According to DFT-LDA, rutile TiO2 ((110) film at +1% biaxial strain, space group Imma, the ideal rutile cell's axes a ≤ b) (remark: the same calculation in r2SCAN+rVV10 missed its lab check; r2SCAN+rVV10 missed a lab check of how strain shifts anatase's soft mode; undoped rutile TiO2 comes out much too soft) has an a-axis soft-mode frequency of 89 1/cm, a frequency of the soft mode polarized along b of 89 1/cm, a wavenumber of the soft transverse optical phonon polarised along c of 60 1/cm, a relative contribution of the soft mode to the lattice dielectric constant along a of 0.28, a soft-mode dielectric strength normalised to the sum over all polar phonons (E ∥ b) of 0.28 and a fractional soft-mode contribution to ε<sub>ion</sub> along c of 0.67.